First-principles data

- Ag₄As₃SbSr₂ [P4̄m2], neutral Sb interstitial (Sbᵢ), 30-atom cell, from the pure elements: WC (remark: doubtful: it includes the strain energy of another functional's geometry) formation energy 1.73 eV
- CoSnTcTi(110) surface [F4̄3m], 4.3 Å film: AM05 magnetic moment 0.11 μB/atom
- Cu₂Ir₂O₅S [Cm]: SevenNet-l3i5 (machine-learned potential) (remark: doubtful: it relaxed to a cell whose proportions differ from the given one's by over 8%) transverse speed of sound in a polycrystal 1.671 km/s, elastic Debye temperature 239.4 K
- L12 Al₃Ti(111) surface [Pm3̄m], 6.8 Å film: BLYP work function 4.10 eV
- In3GaSe3S, sheet: HISS calculated widest gap near the Fermi level 2.730 eV, calculated gap between filled and empty levels 2.730 eV
- BaMgO2 [Pnma], (001) surface, 6.0 Å film: TM ionization potential 4.80 eV
- S₂Se₂VW [P1], Bi at the S position (Bi_S) (site 4 of 4), 1 in 8: r2SCAN+D3(BJ) substitution energy 2.51 eV
- Co₄NiSi₅ [P4/m], neutral Ni on the Co site (Ni_Co), 30-atom cell: DFT-r2SCAN (remark: doubtful: the cell may not be fully relaxed) density of states within about 0.4 eV of the Fermi level 0.432 states/eV per atom, spin polarisation near the Fermi level -19.10 %, net spin moment of the cell 4.484 μB, largest spin moment on one atom 0.676 μB